DFT results

MnCoPtNi5 (Pmmm, #47), -1.5% biaxial strain in (001), no Poisson relaxation by PBE → magnetic moment per atom 1.02 μB/atom
CrNbSe2O10 (P4), on the lattice of CrNbS2O10 by PBE → magnetic moment per atom 0.14 μB/atom
Mn3Ge (Pm-3m, #221), fixed Ni3Ge cell by BLYP → magnetic moment per atom 1.25 μB/atom [lab value: unstrained Mn3Ge (D0_22, I4/mmm): saturation moment per atom 0.23 μB (298 K, composition Mn3.4Ge)]
Li2Ni3NbO8 (P63mc), -4.5% biaxial strain in the (0001) plane, other dimensions held by PBE → magnetic moment per atom 0.21 μB/atom
HfTiV2O8 (P2, #3), P = 3 GPa by PBEsol → magnetic moment per atom 0.17 μB/atom
Na2Mn2CS (P4mm, #99) by PBE → magnetic moment per atom 0.35 μB/atom
CoBi2SnO6 (R3, #146) by r2SCAN → magnetic moment per atom 0.30 μB/atom
Ge2V2Te5 (P-3m1, #164) by LDA → magnetic moment per atom 0.45 μB/atom
BiFeO3 (P4mm, #99), under biaxial strain of +0.8% in the (001) plane by rev-vdW-DF2 → magnetic moment per atom 0.00 μB/atom [lab value: BiFeO3 (perovskite): saturation moment per atom 0.01 μB (in a saturating field, 5 K, weak ferromagnetism of canted antiferromagnet, epitaxial film, SQUID magnetometry)]
CrNiSe2 (P-3m1, #164), uniaxial strain ε = +0.8% along [1-100] by PBEsol → magnetic moment per atom 0.57 μB/atom
Co2PtPd (Cmmm, #65), ↑↓↑↓ spin stacking of (001) planes by PBE → magnetic moment per atom 0.00 μB/atom
Rb4CrPtF12 (R-3m, #166), fixed K4CrPtF12 cell by PBEsol → magnetic moment per atom 0.11 μB/atom